cubic GaAl3Sb4 in #215
functional: PBE0
remark: doubtful: it includes the strain energy of another functional's geometry
excess enthalpy over a mechanical mixture of F-43m GaSb and F-43m AlSb: 1.908 meV per atom